Computed values

Task: estimate the DFT-r2SCAN result for Ga_Al–O_i in alpha-Al2O3 (charge -2, atom: Al with 7 O at 1.83 to 2.36 Å, 1.9 Å from the defect).
Answer: Bader charge of Al (ground state) 2.52 e and change in the Bader charge of Al (from the perfect crystal) 0.00 e